At the r²SCAN+rVV10 level, the reaction WCl5 → WCl4* + Cl* (dissociative adsorption) on clean (0001) surface of Co (0.84 nm² cell) shows a zero-point vibrational contribution to the energy of the activated complex, relative to the separated reactants of 0.01 eV.
According to r²SCAN+rVV10, the etch step (*Si)2(*SiH)SiH + Br(g) → (*Si)2(*SiH)Si• + HBr(g) (Br• taking H) on (100) silicon with a 2×1 dimer reconstruction and every dimer atom singly H-terminated (1.18 nm² cell) (remark: the saddle may be that of another motion; without the halogen atom's spin-orbit coupling) has a zero-point energy difference, transition state minus isolated reactants of -0.07 eV.
At the r²SCAN+rVV10 level, the reaction Si-C + HCl → Si-Cl + H-C of one molecule with one Si-C bond in a-SiOCN containing 11 at.% H (Si40O40N18C10H14 cell) (at one 1.98 Å bond picked for a low transition state, with the attacked Si bonded to 3 O and 1 C, and the leaving C to 2 H and 2 Si at angles of 101°, 102° and 140° to the bond) (remark: the glass is a bond-switching model; includes a lasting rearrangement of the glass; a higher saddle may lie on the way) shows a ΔZPE‡ relative to the separated gas molecule and glass host of 0.13 eV.
At the r²SCAN+rVV10 level, the reaction Si-O + H2 → Si-H + H-O of one molecule with one Si-O bond in amorphous-phase ZrSiO4 (at one 1.64 Å bond picked as typical, with the attacked Si bonded to 4 O, and the leaving O to 2 Si at an angle of 120° to the bond) (remark: a learned potential made the glass; other bonds change too; the highest of 2 saddles) shows a ΔZPE‡ relative to the separated gas molecule and glass host of 0.14 eV.
At the r²SCAN+rVV10 level, the reaction Si-N + HCl → Si-Cl + H-N of one molecule with one Si-N bond in amorphous-phase Si4O5N2 (at one 1.75 Å bond picked for a low transition state, with the attacked Si bonded to 2 O and 2 N, and the leaving N to 3 Si at angles of 115° and 129° to the bond) (remark: a learned potential made the glass; rough, as the saddle's unstable mode wasn't resolved; the attacked bond doesn't fully break) shows a ΔZPE‡ relative to the separated gas molecule and glass host of 0.05 eV.
According to r²SCAN+rVV10, the reaction Si-Si + NH3 → Si-NH2 + H-Si of one molecule with one Si-Si bond in SiOₓ glass (x = 1.75, simulated as Si40O70) (at one 2.37 Å bond picked for a low transition state, with the attacked Si bonded to 2 O and 2 Si, and the leaving Si to 3 O and 1 Si at angles of 103°, 112° and 117° to the bond) (remark: the glass is a bond-switching model; other bonds change too) has a ΔZPE‡ relative to the separated gas molecule and glass host of -0.05 eV and a ZPE correction to ΔE_rxn (relative to the separated gas molecule and glass) of 0.09 eV.
According to r²SCAN+rVV10, the etch step COF2(g) → COF (on 1 O and 1 Ti) + F (on 1 Ti) (COF2 breaking its C-F bond) on bare anatase TiO2(001) (1.28 nm² cell) (remark: the saddle covers only a later part of the step; the surface is metastable, as it has a lower form) has a zero-point contribution to the energy of the transition state above the separated reactants of 0.04 eV.
At the r²SCAN+rVV10 level, the reaction Ge-Se + NH3 → Ge-NH2 + H-Se of one molecule with one Ge-Se bond in amorphous GeSe (at one 2.4 Å bond picked as typical, with the attacked Ge bonded to 2 Se and 2 Ge, and the leaving Se to 2 Ge at an angle of 96° to the bond) (remark: a learned potential made the glass; the highest of 2 saddles; rough, as the saddle's unstable mode wasn't resolved; the attacked bond doesn't fully break) shows a ΔZPE‡ relative to the separated gas molecule and glass host of -0.06 eV.